When $\mathrm{Hg_{Tl}}$ (3-fold site) in Tl$_3$NbO$_4$ (#44) (substitution level 1/12) is calculated with r2SCAN meta-GGA, the a-axis length is 6.175 Å, the unit-cell parameter b is 8.412 Å, the lattice constant c is 6.535 Å, the ⟨d⟩ from the doped site to its 3 NNs is 2.505 Å and the relative change in volume per atom is -0.934 %. When Ra2ZrO4 (I4/mmm) is calculated with HSE06 hybrid DFT, the a-axis length is 4.227 Å, the lattice constant c is 13.88 Å, the crystallographic density D$_x$ is 8.135 g/cc, the average nearest-neighbour interatomic distance is 2.304 Å and the shortest interatomic distance d$_{min}$ is 2.105 Å. We ran r2SCAN+D3(BJ) on InGaSSe$_2$ (#160) and found that its a-axis length is 3.875 Å, its lattice constant c is 28.16 Å, its crystallographic density D$_x$ is 5.096 g/cc, its average nearest-neighbour interatomic distance is 2.436 Å and its average spacing between neighboring layers is 9.385 Å. We ran r2SCAN+D3(BJ) on $\mathrm{Bi_{Se}}$ (site 3 of 4) in AuPSe$_4$ (#2) (substitution level 1/24) and found that its a-axis length is 5.943 Å, its unit-cell parameter b is 7.351 Å, its lattice constant c is 8.069 Å, its ⟨d⟩ from the doped site to its 2 NNs is 2.714 Å and its relative change in volume per atom is -1.118 %.